Computed values

| compound | space group | system | functional | remark | result |
|---|---|---|---|---|---|
| CaRhIn₄ | Pmma, orthorhombic | lead replacing indium (Pb_In) (next to 2 Ca, 8 In and 2 Rh), 1/16 substitution | DFT (PBEsol) | - | density of states within about 0.4 eV of the Fermi level 0.271 states/eV per atom |
| MgTiNi₄ | F4̄3m, cubic | - | PBEsol+DMFT | - | largest lasting moment of a d shell in the paramagnet 0.088 μB; largest instantaneous moment of a d shell 1.678 μB |
| HfSeTe | P3m1, trigonal | bromine replacing selenium (Br_Se) (site 1 of 4), 1/16 substitution | r2SCAN meta-GGA | - | density of states within about 0.4 eV of the Fermi level 0.234 states/eV per atom |
| V3Ga2 | P4/mbm | - | HSE06 hybrid DFT | doubtful: it includes the strain energy of another functional's geometry | energy of formation -0.17 eV per atom |
| Ga₂Al₅N₇ | C2/m, monoclinic | - | HSE06 hybrid DFT | - | computed smallest direct gap 4.664 eV |
| HfCrAs | P6̄2m, hexagonal | - | r2SCAN meta-GGA | - | volume 15.4 Å³ per atom |
| InGa2YSc2N6 | Amm2 | - | PET-OMat-S (machine-learned potential) | - | highest zone-centre vibration of the computed cell 709.2 cm⁻¹ |
| Fe₄Pd₄Ni | I4/mmm, tetragonal | (001) face, thickness t = 3.6 Å | HSE06 hybrid DFT | doubtful: the run may have ended in a false, metastable or unconverged electronic or spin state | density of states within about 0.2 eV of the Fermi level 0.240 states/eV per atom; spin polarisation near the Fermi level -27.79 % |
| In4Al2P3As3 | Pmm2 | neutral As-on-In antisite (site 3 of 4), 24-atom cell, from the pure elements | DFT-LDA | doubtful: it includes the strain energy of another functional's geometry | defect formation energy 1.73 eV |
| Sc₄Zr | I4/m, tetragonal | (110) face, thickness t = 10.1 Å | HISS | - | computed band gap 0.00 eV |
| BaPdSe₂ | Cmcm, orthorhombic | - | r2SCAN meta-GGA | - | energy of formation -1.37 eV per atom |
| HfIrCoIn | F4̄3m, cubic | (110) face, thickness t = 9.0 Å | DFT (PBEsol) | - | density of states within about 0.2 eV of the Fermi level 0.582 states/eV per atom; largest spin moment on one atom 0.574 μB |